Task: estimate the HSE result for the (100) surface of MgHg2Se3 (Imm2) (4.3 Å film).
Answer: surface energy 0.20 J/m2